DFT results

Within ωB97M-V//ωB97X-D3(BJ), gaseous Co(SiH3)(CO)3 (name: tricarbonyl(silyl)cobalt) is found to have a share of the extra electron's orbital in the rearranged anion that lies outside the free atoms' occupied shells of 5 % and a root-mean-square radius of the extra electron's orbital in the rearranged anion of 2.0 Å.